Calculated properties

r²SCAN-L gives IrCoCu2Al6 (space group P-3m1) (P-3m1 order with 0% unlike pairs) (remark: doubtful: it includes the strain energy of another functional's geometry) a relative energy E_rel (reference: P3m1 ordering) of -1.045 meV atom⁻¹. optB88-vdW predicts that Nb₃TiSi₂Sn₂ (space group P3̄m1) (P3̄m1 configuration, 5% heteroatomic pairs) (remark: doubtful: it includes the strain energy of another functional's geometry) has a relative energy E_rel (reference: P3m1 ordering) of 1.166 meV atom⁻¹. rev-vdW-DF2 predicts that Ti3VC2P2 (space group P-6m2) (P-6m2 order with 20% unlike pairs) (remark: doubtful: it includes the strain energy of another functional's geometry) has a relative energy E_rel (reference: P3m1 ordering) of -0.316 meV atom⁻¹. HSE06 hybrid DFT predicts that HfZr3Pb2As2 (space group P-3m1) (P-3m1 order with 0% unlike pairs) (remark: doubtful: it includes the strain energy of another functional's geometry) has a relative energy E_rel (reference: P3m1 ordering) of 1.192 meV atom⁻¹. PET-OMat-S (machine-learned potential) predicts that Ga2SbAs (space group Cm) (Cm order with 54% unlike pairs) has a relative energy E_rel (reference: P3m1 ordering) of -5.012 meV atom⁻¹. PET-OMat-S (machine-learned potential) gives V₃MnGa₂C₂ (space group P3̄m1) (P3̄m1 configuration, 0% heteroatomic pairs) a relative energy E_rel (reference: P3m1 ordering) of -5.610 meV atom⁻¹. rMS-RPBEl gives ScHf₃C₂Te₂ (space group P3̄m1) (P3̄m1 configuration, 0% heteroatomic pairs) (remark: doubtful: it includes the strain energy of another functional's geometry) a relative energy E_rel (reference: P3m1 ordering) of 3.588 meV atom⁻¹. HSE06 hybrid DFT gives ordered PbSe₀.₈Te₀.₂ (space group P3̄m1) (remark: doubtful: it includes the strain energy of another functional's geometry) a relative energy E_rel (reference: P3m1 ordering) of -4.019 meV atom⁻¹. MACE-MPA-0+D3(BJ) (machine-learned potential) predicts that Th2NAsO (space group P2/m) has a relative energy E_rel (reference: P3m1 ordering) of 2.996 meV atom⁻¹. HSE06 hybrid DFT gives Hf₃TaAl₂C₂ (space group P3̄m1) (P3̄m1 configuration, 17% heteroatomic pairs) (remark: doubtful: it includes the strain energy of another functional's geometry) a relative energy E_rel (reference: P3m1 ordering) of 0.587 meV atom⁻¹. LAK gives HfAlNbN₃ (space group P3̄m1) (P3̄m1 configuration, 33% heteroatomic pairs) (remark: doubtful: it includes the strain energy of another functional's geometry) a relative energy E_rel (reference: P3m1 ordering) of 18.16 meV atom⁻¹. PET-OMat-S (machine-learned potential) predicts that BaSrZn6In (space group P-3m1) (P-3m1 order with 0% unlike pairs) has a relative energy E_rel (reference: P3m1 ordering) of -3.415 meV atom⁻¹. OFR2 predicts that AgAuCu3In (space group P-3m1) (P-3m1 order with 100% unlike pairs) (remark: doubtful: it includes the strain energy of another functional's geometry) has a relative energy E_rel (reference: P3m1 ordering) of 4.068 meV atom⁻¹. SCAN gives ordered Mg₀.₅Hg₀.₂₅Cd₀.₂₅Se (space group P3) (remark: doubtful: it includes the strain energy of another functional's geometry) a relative energy E_rel (reference: P3m1 ordering) of 0.385 meV atom⁻¹. MACE-MPA-0 (machine-learned potential) predicts that Ti₃VAl₂N₂ (space group P3̄m1) (P3̄m1 configuration, 0% heteroatomic pairs) has a relative energy E_rel (reference: P3m1 ordering) of 1.697 meV atom⁻¹. LDA (VWN) predicts that WSSe (space group P6̄m2) (P6̄m2 configuration, 0% heteroatomic pairs) (remark: doubtful: it includes the strain energy of another functional's geometry) has a relative energy E_rel (reference: P3m1 ordering) of 2.281 meV atom⁻¹. SevenNet-l3i5 (machine-learned potential) gives RuCoNiAl₃ (space group P3̄m1) (P3̄m1 configuration, 0% heteroatomic pairs) a relative energy E_rel (reference: P3m1 ordering) of -22.65 meV atom⁻¹. PET-OMAD-S (machine-learned potential) gives HfZr3P4 (space group P-3m1) (P-3m1 order with 5% unlike pairs) a relative energy E_rel (reference: P3m1 ordering) of 0.503 meV atom⁻¹. r²SCAN-L gives WTiCrC₃ (space group P6̄m2) (P6̄m2 configuration, 14% heteroatomic pairs) (remark: doubtful: it includes the strain energy of another functional's geometry) a relative energy E_rel (reference: P3m1 ordering) of 0.067 meV atom⁻¹. rSCAN predicts that ZrTiVN₃ (space group P3̄m1) (P3̄m1 configuration, 33% heteroatomic pairs) (remark: doubtful: it includes the strain energy of another functional's geometry) has a relative energy E_rel (reference: P3m1 ordering) of -3.087 meV atom⁻¹. PET-MAD-S 1.6 (machine-learned potential) gives Hf₃NbC₂Si₂ (space group P3̄m1) (P3̄m1 configuration, 0% heteroatomic pairs) a relative energy E_rel (reference: P3m1 ordering) of 7.301 meV atom⁻¹.